Simulation summary

The (100) surface of CaSc2Pd2 in P4/mbm (3.9 Å film) was studied in HSE (remark: doubtful: it includes the strain energy of another functional's geometry), where its surface energy γ equals 1.18 J m⁻². A (11$\bar{2}$0) slab of yttrium indium tin carbide Y$_{4}$InSnC$_{2}$ in #187 (8.9-Å-thick slab) was studied in GGA-PBEsol, where its surface energy γ equals 1.21 J m⁻². Within WC, a (0001) slab of cesium tantalum bromide Cs$_{2}$TaBr$_{6}$ in #164 (6.3-Å-thick slab) is found to have a surface energy γ of 0.05 J m⁻². A (001) slab of Ni-Al compound Ni$_{2}$Al$_{5}$ in #15 (16.5-Å-thick slab) was studied in HSE03 (remark: doubtful: it includes the strain energy of another functional's geometry), where its surface energy γ equals 1.70 J m⁻². The (010) surface of Na2PtS2 in Immm (9.9 Å film) was studied in GAM, where its surface energy γ equals 0.51 J m⁻². The (001) surface of RuAl12 in Im-3 (11.2 Å film) was studied in GGA-PBEsol, where its surface energy γ equals 1.26 J m⁻². A (0001) slab of manganese gallium silicide Mn$_{2}$Ga$_{2}$Si in #164 (10.0-Å-thick slab) was studied in r2SCAN+rVV10, where its surface energy γ equals 1.78 J m⁻². Within MACE-MPA-0 (machine-learned potential), Cr$_{2}$MnTeO$_{8}$(100) in #65 (9.5-Å-thick slab) (remark: not the ground state) is found to have a surface energy γ of 1.18 J m⁻².